* MnSe2 (Pa-3), neutral Mn vacancy, 24-atom cell, Mn-rich: PBEsol formation energy 1.14 eV
* InGa5P5As (P3m1, no. 156), neutral antisite As on the In sublattice, 48-atom cell, chemical potentials of the pure elements: SevenNet-l3i5 (machine-learned potential) formation energy 0.90 eV